First-principles data

When Bi$_{2}$GaIn in Pmm2, #25 (constrained to the InGaSb$_{2}$ lattice) is calculated with DFT (r2SCAN), the DOS within ~0.2 eV of E$_{F}$ is 0.365 states/eV per atom and the average electron speed at the Fermi level is 10.89 10⁵ m/s. We ran PET-OMAD-S (machine-learned potential) on Cs4Ba3SrBi4 in I-42m and found that its G$_{Hill}$ is 5.42 GPa, its VRH-averaged elastic modulus E is 14.06 GPa, its max. Γ phonon freq. (computed cell) is 116.3 1/cm, its CsSrBi–CsBaBi mixing energy (P4/nmm endmembers as reference) is 1.511 meV atom⁻¹, its ν$_{H}$ is 0.298 and its longitudinal sound speed in the polycrystalline material is 1.950 km s⁻¹. We ran DFT (r2SCAN) on β-Ge$_{2}$Mo in I4/mmm, #139 (-0.8% strain applied along the [001] axis) and found that its lowest zone-center optical phonon frequency (negative if imaginary) is 189.2 1/cm. When AsCo$_{2}$Ni$_{2}$P in Imma, #74 is calculated with r²SCAN+rVV10, the average volume per atom is 11.5 Å3/atom. When Sn4GeSi3 in R3m is calculated with SevenNet-l3i5 (machine-learned potential), the compression modulus is 58 GPa. We ran DFT (r2SCAN) on Al$_{2}$Ga$_{3}$N$_{4}$Sb in R3m, #160 (remark: without LO-TO splitting) and found that its maximum zone-center phonon frequency (no LO-TO splitting) is 797 1/cm. When CdF$_{2}$H$_{2}$O$_{2}$Sr in Pm, #6 is calculated with SevenNet-0 (machine-learned potential) (remark: without LO-TO splitting), the maximum zone-center phonon frequency (no LO-TO splitting) is 3479 1/cm. We ran DFT (PBEsol) on Mg2Cd2BeSe5 in Imm2 and found that its m$_{e}$* is 0.15 m_e. We ran hybrid DFT (HSE06) on Sr2ZnO2Br2 in C2/m (on the lattice of Sr2ZnO2I2) and found that its calculated minimum direct band gap is 4.740 eV. We ran DFT (PBEsol) on Pb$_{2}$SeSn$_{2}$Te$_{3}$ in R3m, #160 and found that its average volume per atom is 30.9 Å3/atom. When KAuS in Cmcm is calculated with PBEsol+D3(BJ), the formation energy is -0.76 eV per atom. We ran DFT (PBEsol) on BiHf$_{2}$SbSc$_{2}$ in I4mm, #107 and found that its lowest zone-center optical phonon frequency (negative if imaginary) is 72.52 1/cm. We ran SevenNet-l3i5 (machine-learned potential) on GaGd$_{3}$O in P$\bar{4}$m2, #115 and found that its compression modulus is 80 GPa. When GaS$_{2}$Sb in P2/c, #13 is calculated with DFT (LDA), the average volume per atom is 21.1 Å3/atom. When Be$_{3}$MgSeTe$_{3}$ in R3m, #160 is calculated with SevenNet-l3i5 (machine-learned potential) (remark: without LO-TO splitting), the maximum zone-center phonon frequency (no LO-TO splitting) is 464 1/cm. We ran LAK on Mo2Co in I4/mcm and found that its DOS within ~0.2 eV of E$_{F}$ is 0.993 states/eV per atom. When BHg$_{2}$LiSe$_{4}$ in I$\bar{4}$, #82 (+3% isotropic strain within the (001) plane) is calculated with DFT (r2SCAN), the lattice parameter a is 5.902 Å, the lattice constant c is 10.82 Å, the density ρ is 6.475 g/cc, the mean nearest-neighbor separation is 2.297 Å, the shortest Li–X distance (X in the first shell) is 2.510 Å and the longest Li–neighbour distance in the first coordination sphere is 2.510 Å. When Cl$_{4}$CsKLi$_{2}$ in Cmmm, #65 is calculated with hybrid DFT (HSE06) (remark: doubtful), the harmonic average of the effective mass of holes over crystal directions is 1.501 m_e. We ran r²SCAN+SOC on MoNV in P3m1, #156 (constrained to the TiVN lattice) and found that its DOS within ~0.2 eV of E$_{F}$ is 0.743 states/eV per atom and its average electron speed at the Fermi level is 4.815 10⁵ m/s. We ran HSEsol+SOC on Ca$_{4}$HgPd$_{4}$Zn in C2/m, #12 and found that its DOS within ~0.2 eV of E$_{F}$ is 0.331 states/eV per atom. When Ir7Ga in Fm-3m is calculated with DFT (r2SCAN), the average volume per atom is 14.2 Å3/atom. When AuInSb$_{2}$ in Cmmm, #65 is calculated with hybrid DFT (HSE06), the DOS within ~0.2 eV of E$_{F}$ is 0.435 states/eV per atom and the average electron speed at the Fermi level is 8.182 10⁵ m/s. We ran hybrid DFT (HSE06) on HfPbS$_{3}$Te in P3m1, #156 and found that its calculated E$_{g}$ is 0.00 eV. When STe$_{5}$Zn$_{6}$ in Cm, #8 is calculated with DFT (LDA) (remark: doubtful: it includes the strain energy of another functional's geometry), the ZnTe–ZnS mixing energy (R$\bar{3}$m endmembers as reference) is 12.86 meV atom⁻¹.